{"formula": "zinc-blende InP", "sg": "F-43m", "case": "Rh on In's site, charge +2, atom: P with 1 Rh at 2.27 Å and 3 In at 2.65 Å, 2.3 Å from the defect", "xc": "HSE06 ΔSCF on r²SCAN geometries", "remark": "such values missed their lab check, which had only other elements; one k-point can split like atoms by about 0.3 eV", "core-level P 2p binding-energy shift (relative to the perfect crystal) [eV]": 1.03}